Computed values

formula  space group  case  functional  remark  result
Ge2Ga2Te5  No. 160  biaxially strained by -0.75% in the (0001) plane  rev-vdW-DF2  -  ΔE vs. the undeformed cell 0.951 meV per atom; average in-plane stress (tensile positive) -0.645 GPa
ZrVN2  No. 166  -  DFT-PBEsol  -  heat of formation -1.52 eV per atom
Bi2MnAlO6  No. 87  -  DFT (LDA)  -  crystal density 9.125 g/cc; mean NN distance 1.999 Å; cell parameter a 5.207 Å; length of lattice vector c 7.998 Å; mean bond length between the Mn site and its 6 nearest neighbours 1.965 Å
Cu2BrI  No. 160  -  DFT-PBEsol  doubtful  static k value 8.6
Ti2NbCN2  I4mm  on the lattice of Hf2NbCN2  DFT-PBE  -  DOS near EF (about ±0.2 eV) 0.385 states/eV per atom
Si3GeO8  No. 47  +0.5% axial strain in the [100] direction  DFT-r2SCAN  -  longest O–X distance (X = first-shell neighbor) 1.884 Å; mean transverse strain ε_trans -0.149 %
NaLi2H3  No. 164  +2% axial strain in the [11-20] direction  DFT-PBE  -  ΔE vs. the undeformed cell 0.786 meV per atom; σ (uniaxial, tension positive) 1.226 GPa
La2YSc3O9  P3m1  -  DFT (LDA)  -  calculated lowest direct bandgap 3.103 eV
Sn3GeSi2N8  No. 6  -  DFT-PBE  -  me* 0.23 mₑ
AuAg2In3  Amm2  -  PET-OMat-S (machine-learned potential)  -  volume 21.4 Å³ per atom
InS  -  sheet, +4.5% uniaxial strain along a shortest lattice vector, other dimensions held  DFT-PBEsol  -  ΔE vs. the undeformed cell 11.47 meV per atom; uniaxial membrane stress (negative in compression) 2.489 N/m
Cu3Co  No. 44  -  WC  -  total magnetic moment per atom 0.35 Bohr magnetons per atom
NbRuO4  No. 65  -  DFT-PBE  -  DOS near EF (about ±0.2 eV) 0.678 states/eV per atom
SnGeO2  Aem2  -  rev-vdW-DF2  -  me* 0.43 mₑ
InB6N7  No. 42  -  DFT-HSE06  -  calculated Eg 4.14 eV
Ta2GeSn  No. 156  -  DFT-PBE  -  volume 22.1 Å³ per atom
Bi2Sb2SeTe5  No. 160  biaxially strained by -1.5% in the (0001) plane  PBE+D3(BJ)  -  strain perpendicular to the (0001) plane 1.644 %
HfZr2TiSe8  No. 38  -  SevenNet-l3i5 (machine-learned potential)  -  wavenumber of the lowest-lying optical phonon at the Brillouin zone centre (negative if imaginary) 27.91 1/cm
RuNiAl2  No. 123  uniaxial strain ∥ [100]: -1.5%, transverse dimensions constant  revPBE  -  DOS near EF (about ±0.2 eV) 0.345 states/eV per atom; ⟨vF⟩ 5.360 10⁵ m/s
SnGe  No. 12  biaxially strained by +1.5% in the (001) plane  GFN1-xTB (tight binding)  -  ΔE vs. the undeformed cell 5.917 meV per atom; average in-plane stress (tensile positive) 3.053 GPa
TiCrN2  No. 25  -  DFT-PBEsol  without LO-TO splitting  maximum zone-center phonon frequency (no LO-TO splitting) 685 1/cm
MoPt2-type VPt2  -  -  DFT-r2SCAN  -  DOS near EF (about ±0.2 eV) 0.648 states/eV per atom; ⟨vF⟩ 4.921 10⁵ m/s
YSc2InN4  No. 119  -1% axial strain in the [110] direction  DFT-PBEsol  doubtful  static k value 67.3
Ti6C5N  P-3m1  -  PW91  -  calculated Eg 0.00 eV